Calculated properties

VWIr4 (P2/m), 1 + 1 superlattice; r²SCAN; density of states within about 0.4 eV of the Fermi level: 0.876 states/eV per atom
FrZnAs (P-6m2, #187); r2SCAN-L; calculated band gap: 0.3 eV
Hf2ZrGeN4O2 (P4mm, #99), 2/2 superlattice; PBEsol; density of states within about 0.4 eV of the Fermi level: 0.060 states/eV per atom
MnPt4Ni3 (I4/mmm, #139); r²SCAN (remark: doubtful: it includes the strain energy of another functional's geometry); formation energy: -0.3 eV per atom
MgZnS2 (P3m1, #156), 2/2 superlattice; HISS; volume: 21 Å³ per atom
TiCo2Rh (P4/mmm, #123); PBEsol; density of states within about 0.4 eV of the Fermi level: 1.289 states/eV per atom
Mg4NiPdAl2 (P-3m1, #164), 2/2 superlattice; HSE06; volume: 17 Å³ per atom
MoWFe2Pt4 (P4/mmm, #123), 1/1 superlattice; r²SCAN; bulk modulus: 250 GPa
AgGa3As2Se2 (P-4m2, #115); PET-MAD-S 1.6 (machine-learned potential); elastic constant C44: 30.94 GPa; Poisson's ratio (Hill average): 0.297; longitudinal speed of sound in a polycrystal: 4.163 km/s; transverse speed of sound in a polycrystal: 2.238 km/s; elastic Debye temperature: 258.2 K
Cu4Ge2TeSSe4 (Cm), 1 + 1 superlattice; HSE06; calculated band gap: 0.8 eV
Y3PAs2 (I4/mmm, #139); r²SCAN; volume: 24 Å³ per atom
Sc3InS6 (R3, #146); PET-OMat-S (machine-learned potential); volume: 22 Å³ per atom